AlN, Hf_Al-Hf_Al complex, charge -1, spin 1/2, about Cs symmetry, nucleus: Al with 4 N at 1.77 to 1.90 Å, 3.32 Å from the atom with the most spin / HSE06 / quadrupole coupling eQVzz/h of ²⁷Al: -5.09 MHz / field-gradient asymmetry η: 0.80 / net spin on the atom (in its Voronoi cell): 0.010 electrons / net s spin on the atom (in its PAW sphere): 0.004 electrons / net p spin on the atom (in its PAW sphere): 0.005 electrons / net d spin on the atom (in its PAW sphere): 0.001 electrons
sapphire (Al2O3), Hf_Al-Zr_Al complex, charge -1, spin 1/2, about C1 symmetry, nucleus: Al with 6 O at 1.74 to 2.06 Å, 3.33 Å from the atom with the most spin, mean of 2 alike / r2SCAN on HSE06 geometries / quadrupole coupling eQVzz/h of ²⁷Al: -9.81 MHz / net spin on the atom (in its Voronoi cell): 0.003 electrons